Formula & Symmetry & System & Theory & Remark & Result & experimental value \\
\hline
tetragonal CdSb$_{2}$Sn & I$\bar{4}$2d & (110) face, 4.6 Å slab & SCAN+rVV10 & doubtful: it includes the strain energy of another functional's geometry & γ$_{surf}$ 0.47 J/m2 & - \\
trigonal ordered InP$_{0.5}$Sb$_{0.5}$ & P3m1 & point defect Te$_\text{P}$, 1 of 9 replaced & BEEF-vdW & - & D(E) averaged from about 0.4 eV below to about 0.4 eV above E$_{F}$ 0.158 states/eV per atom & - \\
trigonal In$_{3}$SSe$_{2}$ & P3m1 & point defect As$_\text{Se}$ (site 1 of 4), 1 of 12 replaced & M08-HX & - & total spin moment m$_{s}$ of the cell 1 μB; maximum spin magnetic moment on a single atom 0.320 μB & - \\
orthorhombic AuBiCa & Cmc2$_{1}$ & point defect V$_\text{Au}^{0}$, 24-atom supercell & SG4 & doubtful: the average over energy may be far from the value at the Fermi level itself, and can even change the other way & D(E) averaged from about 0.4 eV below to about 0.4 eV above E$_{F}$ 0.173 states/eV per atom & - \\
orthorhombic O$_{6}$V$_{2}$Zn & Amm2 & point defect Vac$_\text{O}^{0}$ (2-fold site), vs. pure elements, 36 atoms/cell & optPBE-vdW & doubtful: it includes the strain energy of another functional's geometry & ΔE$_{f}$ 4.68 eV & - \\
tetragonal AlNb$_{2}$Sc & P4/mmm & point defect Ti$_\text{Sc}$, 1 of 8 replaced & r2SCAN+D3(BJ) & - & D(E) averaged from about 0.4 eV below to about 0.4 eV above E$_{F}$ 0.802 states/eV per atom & - \\
stannite Cu$_{2}$SiTe$_{4}$Zn & - & point defect Nb$_\text{Si}$, 1 of 4 replaced & PET-OMat-S (machine-learned potential) & - & substitution energy E$_{sub}$ 0.41 eV & - \\
Ru2Ni & Cmcm & - & DFT-HSE06 & - & D(E) averaged from about 0.4 eV below to about 0.4 eV above E$_{F}$ 0.817 states/eV per atom & - \\
Li6Nb2PO6 & P1 & middle pair & DFT-r2SCAN & doubtful: the moment doesn't fit the electron count, so bands are partly filled on this k-mesh & computed width of the largest electronic gap close to E$_{F}$ 0.685 eV; computed E$_{LUMO}$ − E$_{HOMO}$ 0.000 eV & - \\
orthorhombic AsCs$_{2}$Mg$_{2}$P$_{5}$Zn$_{6}$ & Fmm2 & - & DFT-HSE06 & - & effective mass of electrons 0.25 m₀ & - \\
spinel Ga$_{2}$O$_{4}$Zn & - & - & DFT-HSE06 & - & lattice parameter along the a axis 8.336 Å & a = 8.328 Å (spinel) \\
HgBiAs & P3m1 & neutral Hg vacancy, 27-atom cell & rVV10 & - & D(E) averaged from about 0.4 eV below to about 0.4 eV above E$_{F}$ 0.263 states/eV per atom & - \\
tetragonal FePd$_{4}$Ru$_{3}$Sc$_{8}$ & I4/mmm & - & WC & doubtful: it includes the strain energy of another functional's geometry & energy relative to the composition-weighted average of Sc$_{2}$RuPd and Sc$_{2}$FePd in their P4/mmm forms 2.286 meV/atom & - \\
monoclinic Mo$_{6}$Ta$_{5}$Zr & C2/m & point defect V$_\text{Ta}^{0}$ (site 3 of 3), 24-atom supercell & DFT-PBEsol & doubtful: it relaxed to a cell whose proportions differ from the given one's by over 8% & D(E) averaged from about 0.4 eV below to about 0.4 eV above E$_{F}$ 0.976 states/eV per atom & - \\
monoclinic PbSSeSn & Pm & 2D sheet, 2L & r2SCAN+rVV10 & doubtful & CBM depth below vacuum 5.06 eV & - \\
hexagonal In$_{2}$LaPd$_{3}$ & P6$_{3}$/mmc & - & rev-vdW-DF2 & - & D(E) averaged from about 0.4 eV below to about 0.4 eV above E$_{F}$ 0.551 states/eV per atom & - \\
cubic AlV$_{15}$ & Pm$\bar{3}$m & point defect Vac$_\text{V}^{0}$ (site 2 of 4), 32-atom supercell & TM & - & D(E) averaged from about 0.4 eV below to about 0.4 eV above E$_{F}$ 1.353 states/eV per atom & - \\
tetragonal Mo$_{2}$NbNi$_{2}$Ti$_{7}$ & I4mm & - & PET-OMat-S (machine-learned potential) & - & highest Γ-point phonon frequency of the simulation cell 254.7 cm^-1; energy relative to the composition-weighted average of Ti$_{4}$MoNi and Nb$_{4}$MoNi in their P4/mmm forms 7.519 meV/atom & - \\
tetragonal Cl$_{4}$NaTl & I4$_{1}$/a & - & DFT-r2SCAN & - & cell volume per atom 26.6 Å³ per atom & - \\
monoclinic ordered Sn$_{0.2}$Ge$_{0.2}$Si$_{0.6}$ & C2/m & point defect V$_\text{Si}^{0}$ (next to 1 Ge and 3 Sn), 30-atom supercell & AM05 & - & D(E) averaged from about 0.4 eV below to about 0.4 eV above E$_{F}$ 0.203 states/eV per atom & - \\
wurtzite BP & - & (10$\bar{1}$0) face, 13.8 Å slab & r2SCAN+D4 & doubtful: it includes the strain energy of another functional's geometry & γ$_{surf}$ 1.80 J/m2 & - \\
SrGaP & Pnma & As substituting for P, 1 in 8 & WC & doubtful: it includes the strain energy of another functional's geometry & substitution energy E$_{sub}$ 0.03 eV & - \\
tetragonal Cu$_{4}$MoPt$_{5}$ & P4/mmm & (110) face, 5.8 Å slab & DFT-HSE06 & - & D(E) averaged from about 0.2 eV below to about 0.2 eV above E$_{F}$ 0.471 states/eV per atom & - \\
monoclinic Mo$_{5}$W$_{7}$ & C2/m & (100) face, 13.3 Å slab & DFT-r2SCAN & - & workfunction 4.69 eV & - \\